Computed values

When the reaction N-H* + SiH2Cl2 → N-SiH2Cl* + HCl (first ligand exchange) on Si(100)-(2×1), with one NH2 and one H on each dimer, and every NH2 on the same side of the row (1.18 nm² cell) is calculated with HSE06-D3(BJ)//r²SCAN+rVV10 (remark: r2SCAN+rVV10 missed its lab check on barriers; a barrierless path may exist; a lower path may exist; the saddle covers only part of the step), the activation barrier (from the adsorbed state) is 0.22 eV. We ran RPBE//r²SCAN+rVV10 on the ligand transfer F* + Zn(C2H5)2 → C2H5* + ZnF(C2H5), which hands C2H5 to a top Al atom (originally bonded to 3 O and 3 F) on (0001) surface of fluorinated α-Al2O3, 15.3 F atoms/nm² (1.37 nm² surface cell) (remark: r2SCAN+rVV10 missed its lab check on barriers) and found that its activation barrier (from the adsorbed state) is 1.88 eV, its transition-state energy (relative to the separated reactants) is 2.14 eV, its reverse barrier (from the adsorbed products) is 0.58 eV and its overall barrier (largest rise from any state to a later one, desorption included) is 2.20 eV. We ran r²SCAN+rVV10 on the reaction BCl* → B* + Cl* (decomposition of an adsorbed fragment; the group's Cl moves to a surface Ge atom that is two bonds from its site) bridging the two atoms of one dimer (Ge and Ge) on otherwise adsorbate-free Ge(001)-(2×1) (2.56 nm² surface cell) (remark: this method missed its lab check on barriers) and found that its activation barrier is 1.27 eV and its reverse barrier is 1.05 eV. When the reaction SiH3(NiPr2) → SiH3* + NiPr2* (dissociative adsorption) on bare W(110) (1.13 nm² cell) is calculated with RPBE//r²SCAN+rVV10 (remark: r2SCAN+rVV10 missed its lab check on barriers), the activation barrier (from the adsorbed state) is 1.32 eV, the transition-state energy (relative to the separated reactants) is -0.71 eV and the reverse barrier is 0.29 eV. When the etch step (*C)Si(OH)3 + H2O(g) + H2O(g) → *CH + H2O(g) + Si(OH)4(g) (H2O breaking the last Si-C back bond, with a second H2O as the proton's relay; once the site has reacted with 2 H2O) on H-covered 4H-SiC(0001) with one adatom bound to each topmost Si (0.98 nm² surface cell) is calculated with HSE06-D3(BJ)//r²SCAN+rVV10 (remark: r2SCAN+rVV10 missed its lab check on barriers; on the hexagonally stacked one of this polytype's two terraces; other bonds change too), the activation barrier (from the adsorbed state) is 2.56 eV, the transition-state energy (relative to the separated reactants) is 1.46 eV and the overall barrier (largest rise from any state to a later one, desorption included) is 2.56 eV. When the reaction O-SiH(NMe2)2* + tBuOH → O-SiH(NMe2)(OtBu)* + HNMe2 (co-reactant's ligand exchange; following O-H* + SiH(NMe2)3 → O-SiH(NMe2)2* + HNMe2; the grafted Si is bonded to one O of the surface) on SiO2(101) (α-cristobalite, 4.9 single silanols/nm²) (1.63 nm² supercell) is calculated with r²SCAN+rVV10 (remark: this method missed its lab check on barriers; a higher saddle may lie on the way), the activation barrier (from the adsorbed state) is 1.20 eV, the transition-state energy (relative to the separated reactants) is 0.31 eV, the reverse barrier (from the adsorbed products) is 1.16 eV and the overall barrier (largest rise from any state to a later one, desorption included) is 1.20 eV. We ran rev-vdW-DF2//r²SCAN+rVV10 on the etch step *GaF + *N + HF(g) + HF(g) → *GaF-F + *N-H + HF(g) (HF splitting its H-F bond over GaF and N, with a second HF as the proton's relay) on GaN(10-10), with one F on each top Ga and one H on each top N (0.99 nm² cell) (remark: not checked against measurements; a higher saddle may lie on the way; a lower path may exist; the molecule first splits at other atoms; the saddle covers only a later part of the step) and found that its activation barrier (from the adsorbed state) is 1.97 eV and its transition-state energy (relative to the separated reactants) is 1.01 eV. We ran r²SCAN+rVV10 on the reaction S-S + NH3 → S-NH2 + H-S of one molecule with one S-S bond in a-GeS2 (typical-bond average, N = 3) (remark: barely checked against measurements; a learned potential made the glass; probably about 0.2 eV too low, to judge by coupled cluster on molecules; many such bonds gave no path; at some sites it includes the molecule's move from another atom, where it may react more easily) and found that its activation barrier (from the molecule's lowest state beside the bond) is 2.19 eV.